FeI4 (Cmmm, No. 65) | rVV10 | volume: 33.2 Å3/atom
ordered Al0.5Ga1.5Te3 (P1, No. 1) | LMBJ (remark: doubtful) | me*: 0.32 m_e
ZrLi2Ag2O4 (C2/m, No. 12) | DFT (PBEsol) | mh* (harmonic average over directions): 1.173 m_e | largest normal-mode wavenumber at the simulation cell's Brillouin-zone center: 588.3 cm⁻¹
V2Mo4C3 (P31m, No. 157) | HISS | electronic density of states near the Fermi level (within about 0.2 eV): 0.353 states/eV per atom
AlAg4 (Immm, No. 71), at a pressure of 15 GPa | GAM (remark: without LO-TO splitting) | maximum zone-center phonon frequency (no LO-TO splitting): 290 cm⁻¹
HfSc2N (Immm, No. 71) | r2SCAN+D3(BJ) | formation energy per atom: -1.05 eV/atom
TiPdNi2Ge2 (P4mm) | DFT (LDA) | electronic density of states near the Fermi level (within about 0.2 eV): 1.088 states/eV per atom
RuV5 (Cmmm, No. 65), +1.5% isotropic strain within the (100) plane | DFT (r2SCAN) | electronic density of states near the Fermi level (within about 0.2 eV): 0.993 states/eV per atom | strain energy Es: 4.438 meV per atom | direction-averaged in-plane stress σip (positive for tension): 3.333 GPa
FrSr2F5 (I4/mmm) | PET-MAD-S 1.6 (machine-learned potential) | frequency of the lowest Γ-point optical mode (negative values denote imaginary frequencies): -39.70 cm⁻¹
ordered Hf0.75Ti0.25S2 (C2/m, No. 12) | DFT (PBEsol) | Hill shear modulus: 47.38 GPa | Hill-averaged Young's modulus: 115.3 GPa | VRH Poisson's ratio: 0.217 | longitudinal sound speed in the polycrystalline material: 4.818 km s⁻¹ | S-wave velocity of the polycrystalline material: 2.896 km s⁻¹ | Debye temperature from elastic constants: 348.0 K
WAs2 (C2/m, No. 12), under uniaxial strain of +2% in the [010] direction | hybrid DFT (HSE06) (remark: without LO-TO splitting) | maximum zone-center phonon frequency (no LO-TO splitting): 314 cm⁻¹
Mg2SiO4 (P-3m1, No. 164), +3% (0001) biaxial strain, out-of-plane dimension fixed | rev-vdW-DF2 | calculated bandgap: 4.43 eV [observed: unstrained Mg2SiO4 (forsterite, Pnma): optical gap = 7.5 eV (single crystal, onset of absorption, possibly excitonic, band gap may be higher, optical transmission)]
Mg2CdZnTe4 (P-4m2), +1% biaxial strain in the (110) plane | DFT (r2SCAN) | frequency of the lowest Γ-point optical mode (negative values denote imaginary frequencies): 34.80 cm⁻¹ | average high-frequency dielectric constant: 6.172 | long-wavelength index of refraction (isotropic average): 2.484
SnAgF6 (P-1, No. 2), -1.5% isotropic strain within the (001) plane | DFT (r2SCAN) | frequency of the lowest Γ-point optical mode (negative values denote imaginary frequencies): 85.65 cm⁻¹
SnInYSrO6 (R3, No. 146) | r2SCAN+D3(BJ)-ATM | me*: 0.35 m_e
ordered LiTa1.5Nb1.5O8 (C2, No. 5) | DFT (PBEsol) | average high-frequency dielectric constant: 5.451 | long-wavelength index of refraction (isotropic average): 2.335
Ti2Ge5C7 (R3m), on the lattice of Ti2Si5C7 | PET-OMat-S+D3(BJ) (machine-learned potential) | frequency of the lowest Γ-point optical mode (negative values denote imaginary frequencies): 38.07 cm⁻¹
hexagonal close-packed Ru, under uniaxial strain of +1.5% in the [11-20] direction | DFT (r2SCAN) | mean transverse strain ε_trans: -0.345 %
InZnRh2 (P4/mmm, No. 123) | HSE12s | electronic density of states near the Fermi level (within about 0.2 eV): 0.258 states/eV per atom | average Fermi velocity: 7.831 10⁵ m/s
InMo3 (P4/mmm, No. 123) | DFT (LDA) | formation energy per atom: 0.26 eV/atom
Ca6S5Se (C2/m, No. 12), uniaxial [100] strain of -3%, laterally clamped | HISS | calculated direct gap Eg,dir: 4.332 eV
GaIn2BSb3P (Pmm2, No. 25) | DFT (r2SCAN) | formation energy per atom: -0.01 eV/atom
Cu2Ti (Fd-3m, No. 227) | EAM (force field) | frequency of the lowest Γ-point optical mode (negative values denote imaginary frequencies): 66.84 cm⁻¹
GaCa3N3 (P4/mmm, No. 123) | HSEsol | volume: 16.0 Å3/atom
SnPdAu (Pmn2_1, No. 31), lattice parameters set to AuInSn values | vdW-DF3-opt2 | calculated bandgap: 0.00 eV
AuLa2LiO2Te2 (P-4m2, No. 115), +1.5% (001) biaxial strain, out-of-plane dimension fixed | DFT (PBEsol) | frequency of the lowest Γ-point optical mode (negative values denote imaginary frequencies): 35.36 cm⁻¹
InLuFr2I6 (Fm-3m, No. 225) | DFT (r2SCAN) | volume: 49.7 Å3/atom
Al4W2La (I4/mmm, No. 139) | DFT (r2SCAN) | calculated bandgap: 0.00 eV
SrIr3Ga2 (P6/mmm) | hybrid DFT (HSE06) | frequency of the lowest Γ-point optical mode (negative values denote imaginary frequencies): -95.17 cm⁻¹
Ag2ZnPbTe4 (I-4) | SevenNet-l3i5 (machine-learned potential) | frequency of the lowest Γ-point optical mode (negative values denote imaginary frequencies): 19.74 cm⁻¹
Hg2Cd4S4TeSe (P1, No. 1) | DFT (PBEsol) | frequency of the lowest Γ-point optical mode (negative values denote imaginary frequencies): 27.46 cm⁻¹
MoPt2Al (P4/mmm) | DFT (r2SCAN) | formation energy per atom: -0.62 eV/atom